Computed values

Within DFT (LDA), hexagonal Zn6Zr2Sc in No. 191 (remark: doubtful: it includes the strain energy of another functional's geometry) is found to have an enthalpy of formation of -0.35 eV/atom.